With r2SCAN+rVV10, we obtain for NaCrF3 (C2/c) a ΔEf of -2.80 eV per atom.
With DFT-r2SCAN, we obtain for Ti3Fe2Sb2 (R3m) an atomic volume of 16.2 Å³/atom.
With r2SCAN+rVV10, we obtain for PbCdF6 (R-3) a density of 7.60 g/cm^3, a ΔE vs. competing phases of 107 meV per atom and an energy of cohesion of 3.38 eV per atom.
With r2SCAN+D4, we obtain for C8H6O4S2 (P-1) a ΔEf of -0.40 eV per atom.